Calculated properties

Compound, Symmetry, System, Method, Remark, Result
Cu4 La3 O2 P4, I4/mmm, r2SCAN lattice parameters and atomic positions, r2SCAN + SOC, -, "specific Sharvin conductance, (001) plane 0.0605 ×10¹⁵ S/m²; specific Sharvin conductance, (100) plane 0.283 ×10¹⁵ S/m²; specific Sharvin conductance, (110) plane 0.248 ×10¹⁵ S/m²; specific Sharvin conductance, (101) plane 0.281 ×10¹⁵ S/m²; specific Sharvin conductance, (111) plane 0.247 ×10¹⁵ S/m²"
Mg-Ag-Cd compound MgAg2Cd, Fm-3m, r2SCAN lattice parameters and atomic positions, LAK, -, "specific Sharvin conductance, (001) plane 0.800 ×10¹⁵ S/m²; specific Sharvin conductance, (110) plane 0.786 ×10¹⁵ S/m²; specific Sharvin conductance, (111) plane 0.829 ×10¹⁵ S/m²"
lanthanum telluride (LaTe3), Cmcm, "r2SCAN-relaxed structure, a < c < b", LAK, "without dispersion, so weakly bound layers or chains may lie too far apart", "specific Sharvin conductance, (001) plane 0.462 ×10¹⁵ S/m²; specific Sharvin conductance, (100) plane 0.462 ×10¹⁵ S/m²; specific Sharvin conductance, (010) plane 0.0213 ×10¹⁵ S/m²; specific Sharvin conductance, (110) plane 0.456 ×10¹⁵ S/m²; specific Sharvin conductance, (101) plane 0.383 ×10¹⁵ S/m²; specific Sharvin conductance, (011) plane 0.456 ×10¹⁵ S/m²"
NbRh3, P63/mmc, -, RPBE, not checked against measurements, "specific Sharvin conductance, (0001) plane 0.791 ×10¹⁵ S/m²; specific Sharvin conductance, (10-10) plane 0.728 ×10¹⁵ S/m²; specific Sharvin conductance, (11-20) plane 0.724 ×10¹⁵ S/m²; specific Sharvin conductance, (10-11) plane 0.846 ×10¹⁵ S/m²; average Sharvin conductance per unit area over all plane orientations 0.800 ×10¹⁵ S/m²"
strontium aluminum germanide (SrAlGe), P-6m2, r2SCAN lattice parameters and atomic positions, DFT-PBEsol, the lattice has imaginary phonons at 295 K in one or more functionals, "specific Sharvin conductance, (0001) plane 0.320 ×10¹⁵ S/m²; specific Sharvin conductance, (10-10) plane 0.431 ×10¹⁵ S/m²; specific Sharvin conductance, (11-20) plane 0.428 ×10¹⁵ S/m²; specific Sharvin conductance, (10-11) plane 0.405 ×10¹⁵ S/m²"
rammelsbergite (NiAs2), Pnnm, "DFT-r2SCAN optimised structure, c0 < a0 < b0", LAK, -, "specific Sharvin conductance, (111) plane 0.412 ×10¹⁵ S/m²"
strontium nickel germanide (SrNi3Ge2), P63/mmc, r2SCAN lattice parameters and atomic positions, DFT-PBEsol, -, "specific Sharvin conductance, (0001) plane 0.161 ×10¹⁵ S/m²; specific Sharvin conductance, (10-10) plane 0.723 ×10¹⁵ S/m²; specific Sharvin conductance, (11-20) plane 0.702 ×10¹⁵ S/m²; specific Sharvin conductance, (10-11) plane 0.703 ×10¹⁵ S/m²"
TiNiSi-type LaPtSn, Pnma, "r2SCAN structure, axes b < a < c", LAK, -, "specific Sharvin conductance, (001) plane 0.282 ×10¹⁵ S/m²; specific Sharvin conductance, (100) plane 0.277 ×10¹⁵ S/m²; specific Sharvin conductance, (010) plane 0.481 ×10¹⁵ S/m²; specific Sharvin conductance, (110) plane 0.430 ×10¹⁵ S/m²; specific Sharvin conductance, (101) plane 0.287 ×10¹⁵ S/m²; specific Sharvin conductance, (011) plane 0.447 ×10¹⁵ S/m²"
CaRu2As2, I4/mmm, r2SCAN structure, r2SCAN + SOC, -, "specific Sharvin conductance, (001) plane 0.436 ×10¹⁵ S/m²; specific Sharvin conductance, (100) plane 0.323 ×10¹⁵ S/m²; specific Sharvin conductance, (110) plane 0.311 ×10¹⁵ S/m²; specific Sharvin conductance, (101) plane 0.339 ×10¹⁵ S/m²; specific Sharvin conductance, (111) plane 0.322 ×10¹⁵ S/m²"
calcium copper silicide (CaCu2Si2), I4/mmm, -, TASK, not checked against measurements, "specific Sharvin conductance, (001) plane 0.666 ×10¹⁵ S/m²; specific Sharvin conductance, (100) plane 0.562 ×10¹⁵ S/m²; specific Sharvin conductance, (110) plane 0.552 ×10¹⁵ S/m²; specific Sharvin conductance, (101) plane 0.588 ×10¹⁵ S/m²; specific Sharvin conductance, (111) plane 0.565 ×10¹⁵ S/m²; average Sharvin conductance per unit area over all plane orientations 0.604 ×10¹⁵ S/m²"
Li-Rh compound LiRh3, Imm2, "r2SCAN-relaxed structure, a < c < b", LAK, -, "specific Sharvin conductance, (001) plane 1.06 ×10¹⁵ S/m²; specific Sharvin conductance, (100) plane 1.40 ×10¹⁵ S/m²; specific Sharvin conductance, (010) plane 0.766 ×10¹⁵ S/m²; specific Sharvin conductance, (110) plane 1.38 ×10¹⁵ S/m²; specific Sharvin conductance, (101) plane 1.33 ×10¹⁵ S/m²; specific Sharvin conductance, (011) plane 1.04 ×10¹⁵ S/m²"
β-ZrSi, -, "DFT-r2SCAN optimised structure, c0 < a0 < b0", DFT-r2SCAN, -, "specific Sharvin conductance, (001) plane 0.346 ×10¹⁵ S/m²; specific Sharvin conductance, (100) plane 0.306 ×10¹⁵ S/m²; specific Sharvin conductance, (010) plane 0.299 ×10¹⁵ S/m²; specific Sharvin conductance, (110) plane 0.312 ×10¹⁵ S/m²; specific Sharvin conductance, (101) plane 0.305 ×10¹⁵ S/m²; specific Sharvin conductance, (011) plane 0.349 ×10¹⁵ S/m²"
titanium osmium silicide (TiOsSi), Ima2, "DFT-r2SCAN optimised structure, c0 < a0 < b0", LAK, -, "specific Sharvin conductance, (001) plane 0.135 ×10¹⁵ S/m²; specific Sharvin conductance, (100) plane 0.260 ×10¹⁵ S/m²; specific Sharvin conductance, (010) plane 0.122 ×10¹⁵ S/m²; specific Sharvin conductance, (110) plane 0.244 ×10¹⁵ S/m²; specific Sharvin conductance, (101) plane 0.210 ×10¹⁵ S/m²; specific Sharvin conductance, (011) plane 0.141 ×10¹⁵ S/m²"
Lu-Pd-In compound LuPdIn, P-62m, -, DFT-HSE06, not checked against measurements, "specific Sharvin conductance, (0001) plane 0.618 ×10¹⁵ S/m²; specific Sharvin conductance, (10-10) plane 0.334 ×10¹⁵ S/m²; specific Sharvin conductance, (11-20) plane 0.343 ×10¹⁵ S/m²; specific Sharvin conductance, (10-11) plane 0.603 ×10¹⁵ S/m²; average Sharvin conductance per unit area over all plane orientations 0.479 ×10¹⁵ S/m²"
HfMo2, Fd-3m, r2SCAN structure, DFT-PBEsol, -, "specific Sharvin conductance, (001) plane 0.629 ×10¹⁵ S/m²; specific Sharvin conductance, (110) plane 0.636 ×10¹⁵ S/m²; specific Sharvin conductance, (111) plane 0.620 ×10¹⁵ S/m²"
L12 Pt3Ga, Pm-3m, r2SCAN structure, r2SCAN + SOC, the lattice has imaginary phonons at 295 K in one or more functionals, "specific Sharvin conductance, (001) plane 0.570 ×10¹⁵ S/m²; specific Sharvin conductance, (110) plane 0.535 ×10¹⁵ S/m²; specific Sharvin conductance, (111) plane 0.567 ×10¹⁵ S/m²"
YPdSi, Pmmn, "r2SCAN structure, axes a < c < b", r2SCAN + SOC, -, "specific Sharvin conductance, (111) plane 0.336 ×10¹⁵ S/m²"
Ba3Al5, P63/mmc, r2SCAN structure, LAK, -, "specific Sharvin conductance, (0001) plane 0.235 ×10¹⁵ S/m²; specific Sharvin conductance, (10-10) plane 0.194 ×10¹⁵ S/m²; specific Sharvin conductance, (11-20) plane 0.196 ×10¹⁵ S/m²; specific Sharvin conductance, (10-11) plane 0.212 ×10¹⁵ S/m²"
Ni1 Sb1 Se1, P213, r2SCAN lattice parameters and atomic positions, DFT-HSE06, -, "specific Sharvin conductance, (001) plane 0.326 ×10¹⁵ S/m²; specific Sharvin conductance, (110) plane 0.299 ×10¹⁵ S/m²; specific Sharvin conductance, (111) plane 0.306 ×10¹⁵ S/m²"
Sr2Bi3, Pnna, "r2SCAN structure, axes c < b < a", DFT-PBEsol, "without dispersion, so weakly bound layers or chains may lie too far apart", "specific Sharvin conductance, (001) plane 0.215 ×10¹⁵ S/m²; specific Sharvin conductance, (100) plane 0.0837 ×10¹⁵ S/m²; specific Sharvin conductance, (010) plane 0.230 ×10¹⁵ S/m²; specific Sharvin conductance, (110) plane 0.213 ×10¹⁵ S/m²; specific Sharvin conductance, (101) plane 0.202 ×10¹⁵ S/m²; specific Sharvin conductance, (011) plane 0.193 ×10¹⁵ S/m²"
Zr-Ag-Pb compound Zr5AgPb3, P63/mcm, r2SCAN lattice parameters and atomic positions, DFT-r2SCAN, -, "specific Sharvin conductance, (0001) plane 0.543 ×10¹⁵ S/m²; specific Sharvin conductance, (10-10) plane 0.228 ×10¹⁵ S/m²; specific Sharvin conductance, (11-20) plane 0.229 ×10¹⁵ S/m²; specific Sharvin conductance, (10-11) plane 0.450 ×10¹⁵ S/m²"
SrGaGe, P63/mmc, r2SCAN structure, DFT-PBEsol, -, "specific Sharvin conductance, (0001) plane 0.333 ×10¹⁵ S/m²; specific Sharvin conductance, (10-10) plane 0.239 ×10¹⁵ S/m²; specific Sharvin conductance, (11-20) plane 0.240 ×10¹⁵ S/m²; specific Sharvin conductance, (10-11) plane 0.246 ×10¹⁵ S/m²"
sodium palladium hydride (NaPd3H2), Cmmm, "DFT-r2SCAN optimised structure, c0 < a0 < b0", LAK, -, "specific Sharvin conductance, (111) plane 0.557 ×10¹⁵ S/m²"
Zr6CuBi2, P-62m, r2SCAN structure, r2SCAN + SOC, -, "specific Sharvin conductance, (0001) plane 0.627 ×10¹⁵ S/m²; specific Sharvin conductance, (10-10) plane 0.198 ×10¹⁵ S/m²; specific Sharvin conductance, (11-20) plane 0.197 ×10¹⁵ S/m²; specific Sharvin conductance, (10-11) plane 0.559 ×10¹⁵ S/m²"